DFT results

zinc blende GaN with Li on 2.08% of the cation sites and Ti on 4.17% of the cation sites, stress-free, one quasi-random Ga45Ti2LiN48 cell by r2SCAN (remark: not checked against measurements) -> energy referenced to the wurtzite polymorph 22.3 meV per formula unit
B1-phase AlN with In occupying 8.33% and Y occupying 8.33% of cation sites, zero pressure, one Al40In4Y4N48 SQS by r2SCAN+rVV10 (remark: this method missed its lab check) -> energy referenced to the wurtzite polymorph 403.3 meV per formula unit
cation-deficient rocksalt Zn0.67Mg0.33O with 12.5% In and 6.25% compensating vacancies on the cation sublattice, zero pressure, one Zn23Mg16In6O48 SQS by r2SCAN+rVV10 (remark: this method missed its lab check) -> energy referenced to the wurtzite polymorph -82.1 meV per formula unit
GaN in the flat-layer P6_3/mmc-type hexagonal structure (planarity imposed), with Be on 12.5% and Ge on 12.5% of cation sites, zero pressure, one Ga36Be6Ge6N48 SQS by r2SCAN (remark: not checked against measurements) -> energy referenced to the wurtzite polymorph 460.7 meV per formula unit
Sr-Sn codoped zincblende GaN with 16.7% and 16.7% of the cations replaced, respectively, zero pressure, one Ga32Sr8Sn8N48 SQS by HSE06 on r2SCAN+rVV10 geometries (remark: not checked against measurements) -> energy referenced to the wurtzite polymorph 35.0 meV per formula unit
layered hexagonal ZnO, held flat, with Y substituted on 8.33% of cation sites and 4.17% of cation sites left vacant for charge compensation, zero pressure, one Zn42Y4O48 SQS by r2SCAN+rVV10 (remark: not checked against measurements) -> energy referenced to the wurtzite polymorph 110.0 meV per formula unit
rock salt GaN with Li on 12.5% of the cation sites and Si on 25% of the cation sites, stress-free, one quasi-random Ga30Si12Li6N48 cell by HSE06 on r2SCAN+rVV10 geometries (remark: the same calculation in r2SCAN+rVV10 missed its lab check) -> energy referenced to the wurtzite polymorph 711.0 meV per formula unit
zinc blende GaN with Sr on 4.17% of the cation sites and Si on 4.17% of the cation sites, stress-free, one quasi-random Ga44Sr2Si2N48 cell by LDA (remark: not checked against measurements) -> energy referenced to the wurtzite polymorph 29.2 meV per formula unit
ZnO in the flat-layer P6_3/mmc-type hexagonal structure (planarity imposed), with Na on 16.7% and In on 16.7% of cation sites, zero pressure, one Zn32Na8In8O48 SQS by r2SCAN (remark: not checked against measurements) -> energy referenced to the wurtzite polymorph 33.9 meV per formula unit
Be-Sn codoped zincblende AlN with 8.33% and 8.33% of the cations replaced, respectively, zero pressure, one Al40Be4Sn4N48 SQS by r2SCAN+rVV10 (remark: not checked against measurements) -> energy referenced to the wurtzite polymorph 21.3 meV per formula unit
Li-Ga codoped zincblende ZnO with 25% and 25% of the cations replaced, respectively, zero pressure, one Zn24Li12Ga12O48 SQS by PBEsol (remark: not checked against measurements) -> energy referenced to the wurtzite polymorph 12.7 meV per formula unit
Na-B codoped zincblende ZnO with 4.17% and 4.17% of the cations replaced, respectively, zero pressure, one Zn44Na2B2O48 SQS by HSE06 on r2SCAN+rVV10 geometries (remark: not checked against measurements) -> energy referenced to the wurtzite polymorph 29.3 meV per formula unit
B1-phase GaN with Zn occupying 25% and Ge occupying 25% of cation sites, zero pressure, one Ga24Zn12Ge12N48 SQS by r2SCAN+rVV10 (remark: this method missed its lab check) -> energy referenced to the wurtzite polymorph 765.4 meV per formula unit
B1-phase Al0.67Sc0.33N with Zn occupying 8.33% and Si occupying 8.33% of cation sites, zero pressure, one Al24Sc16Si4Zn4N48 SQS by r2SCAN (remark: the same calculation in r2SCAN+rVV10 missed its lab check) -> energy referenced to the wurtzite polymorph 228.2 meV per formula unit
zinc blende AlN with Li on 2.08% of the cation sites and Si on 4.17% of the cation sites, stress-free, one quasi-random Al45Si2LiN48 cell by r2SCAN+rVV10 (remark: not checked against measurements) -> energy referenced to the wurtzite polymorph 55.9 meV per formula unit
Be-doped layered hexagonal Zn0.67Mg0.33O (4.17% of cation sites, layers held flat), zero pressure, one Zn30Mg16Be2O48 SQS by PBEsol (remark: not checked against measurements) -> energy referenced to the wurtzite polymorph 69.2 meV per formula unit